First-principles data

formula  symmetry  method  E_exf [meV Å⁻²]  exfoliation energy [meV per atom]  exfoliation energy for a more favorable stacking order [meV Å⁻²]  single-layer ionization energy (IE) [eV]
PbTe  I4/mmm  r2SCAN+rVV10  15.0  80  29.5  4.67